crystal  space group  system  method  remark  result
RuCuAl2  Fm-3m  (110) surface, 4.2 Å film  vdW-DF-C09  doubtful: it includes the strain energy of another functional's geometry  surface energy per unit area 2.02 J m⁻²
Nb₆FeSn₂  P31m  point defect Sb_Sn, 1-in-6 replacement  AM05  -  near-Fermi-level density of states (DOS, window half-width ≈ 0.4 eV) 0.787 states/eV per atom